We ran PBEsol on HSE06 geometries on a defect pair of a substitutional Ge impurity at the Si site and a substitutional vanadium impurity at the Si site in 4H-CSi (4H polytype, charge 0, spin 1/2, on the hexagonal site of Si and the quasi-cubic site of Si, about Cs symmetry, nucleus: Si with 4 C at 1.86 to 1.89 Å, 3.13 Å from the atom with the most spin, mean of 2 alike) (remark: the isotropic part lacks core polarization) and found that its isotropic hyperfine constant a(²⁹Si) is -33.3 MHz and its axial component b of the ²⁹Si hyperfine tensor (A∥ = a + 2b) is -1.89 MHz. We ran DD-PBE0 on HSE06 geometries on a defect pair of substitutional In and substitutional Pt in diamond cubic Si (charge 0, spin 1/2, about Cs symmetry, nucleus: Si with 4 Si at 2.34 to 2.36 Å, 6.13 Å from the atom with the most spin, mean of 2 alike) (remark: the isotropic part lacks core polarization) and found that its isotropic hyperfine constant a(²⁹Si) is -20.0 MHz and its axial component b of the ²⁹Si hyperfine tensor (A∥ = a + 2b) is -4.65 MHz.